Crystal & Symmetry & Method & Remark & Mixing energy relative to GaB$_3$P$_4$ and GaB$_3$Sb$_4$ in the P$\bar{4}$3m structure [meV/atom] \\
\hline
rhombohedral B$_3$GaP$_3$Sb & R3m, #160 & hybrid DFT (HSE06) & doubtful: it includes the strain energy of another functional's geometry & 95.83 \\
orthorhombic B$_3$GaP$_2$Sb$_2$ & Cmm2, #35 & MS2 & - & 108.7 \\